Simulation summary

- AlN: r²SCAN for the defects, against the other code's G0W0 band edges p-type doping limit above G0W0's valence-band top 0.85 eV, n-type doping limit below G0W0's conduction-band bottom -0.06 eV
- Ga2Ge2O7 in C2/c: r²SCAN+rVV10 volume 11.9 Å³ per atom
- Nb3Se2 in I4/mmm: anisotropic Eliashberg theory in r²SCAN superconducting temperature by anisotropic Eliashberg theory in r2SCAN, with any correction for spin-orbit coupling 0.4 K
- Sr7SiN6 in Pbcn: HSE06, with r²SCAN's spin-orbit correction theoretical band gap in the photodiode 2.20 eV
- KPt2Se3 in R-3m: r²SCAN+rVV10 lattice thermal conductivity in its best direction at 300 K by the Boltzmann equation in r2SCAN 4.97 W/(m K)
- Ti2PtGa in P4/mmm: r2SCAN meta-GGA bulk modulus 161 GPa
- β-GaTe: r²SCAN's bands fitted to HSE06's (with spin-orbit coupling) band gap of the bands used, in HSE06 with spin-orbit coupling 0.78 eV
- Nb2C in Pbcn, spin-orbit: if heavy: linear response in r²SCAN electron-phonon coupling λ 0.34
- Cd4TeSe3 in I-42m, start: r²SCAN, carriers: electrons: G0W0@r²SCAN, with spin-orbit coupling where it matters, at 300 K density-of-states mass of the electrons by G0W0 0.11 mₑ
- Mn5Co2 in R-3m: r2SCAN meta-GGA density 7.31 g/cm³, energy above competing phases 65 meV/atom, cohesive energy 3.79 eV/atom, states at Fermi level 0.49 per eV per atom
- GeSiS3 in P21/c: DD-RSH-CAM with spin-orbit coupling theoretical band gap 3.27 eV
- La10Bi8O27 in P1: r2SCAN meta-GGA electronic permittivity 4.53, lowest optical vibration at Γ 39 cm⁻¹, highest vibration at Γ, with the longitudinal shift 700 cm⁻¹, mean frequency of the polar vibrations 122 cm⁻¹